NASICON-type O12P3RbZr2, Ta-for-Zr substitution | r2SCAN with HSE06 band edges | unpaired electron count at charge +1 0.00 | unpaired electron count at charge 0 1 | unpaired electron count at charge -1 2